{"compound": "InSb3S6", "space_group": "Cmc21", "method": "r2SCAN+D3(BJ)", "E_f [eV/atom]": -0.40}
{"compound": "CsRbK2OI2", "space_group": "I4mm", "system": "V_Rb[0], 35 atoms/cell", "method": "r²SCAN", "average outward displacement of the defect's nearest neighbors [angstrom]": 0.391, "displacement d_max of the most displaced host atom [angstrom]": 0.391}
{"compound": "Ir4YBiO12", "space_group": "C2/m", "method": "r2SCAN+rVV10", "DOS near E_F (about ±0.4 eV) [states/eV per atom]": 0.481, "spin polarization P close to the Fermi level [%]": -40.43, "largest on-site spin moment [μB]": 0.609}
{"compound": "YClBr2", "space_group": "C2/m", "system": "Te_Br, site fraction 1/16", "method": "r2SCAN+D3(BJ)", "M_tot per cell [μB]": 1, "largest on-site spin moment [μB]": 0.631}
{"compound": "VIr2Te3Se3", "space_group": "Cm", "method": "r²SCAN", "DOS near E_F (about ±0.4 eV) [states/eV per atom]": 0.416, "spin polarization P close to the Fermi level [%]": 16.20, "largest on-site spin moment [μB]": 1.958}
{"compound": "TaNbVC2", "space_group": "R3m", "system": "B_C (next to 3 Ta and 3 V), site fraction 1/14", "method": "PBEsol+DMFT", "largest lasting magnetic moment of any d shell in the paramagnetic regime [μB]": 0.101, "largest unscreened (instantaneous) d-shell local moment [μB]": 1.752}
{"compound": "ordered Mg0.5Hg0.5Te0.5Se0.5", "space_group": "Pm", "method": "WC", "directional harmonic mean hole mass ⟨1/m_h*⟩⁻¹ [mₑ]": 0.272, "MgHgTe2–MgHgSe2 mixing energy (Pmn21 endmembers as reference) [meV per atom]": 14.58}
{"compound": "CoNi3Cu2Al6", "space_group": "Amm2", "method": "r²SCAN", "DOS near E_F (about ±0.4 eV) [states/eV per atom]": 0.374}
{"compound": "ordered In0.5Al0.5Po", "space_group": "I4/mcm", "method": "PET-MAD-S 1.6 (machine-learned potential)", "highest Gamma-point phonon wavenumber of the calculated cell [cm^-1]": 320.8}
{"compound": "PdCu2Ag6", "space_group": "Immm", "method": "MACE-MPA-0 (machine-learned potential)", "E_f [eV/atom]": 0.03}
{"compound": "CaSiF6", "space_group": "R-3", "system": "neutral Si vacancy, 32-atom cell", "method": "PBEsol", "calculated largest eigenvalue gap in the neighborhood of the Fermi level [eV]": 6.365, "calculated E_LUMO − E_HOMO [eV]": 0.286}
{"compound": "CmPd3", "system": "(111) film, about 7 Å thick", "method": "PBEsol", "remark": "not the ground state", "net spin moment [Bohr magnetons per atom]": 1.77}